Calculated properties

r2SCAN on r2SCAN+rVV10 geometries predicts that a surface Hf atom (bonded to 6 O, and to O of the adsorbate; 1.3 Å below the adsorbate-free surface's top heavy atom) beside intact adsorbed iPrOH on bare monoclinic HfO2(-111) (coverage 0.76 per nm²) has a Hf Bader charge (ground state) of 2.65 e and a Q_Bader of Hf (final state, incl. core-hole charge) of 2.79 e.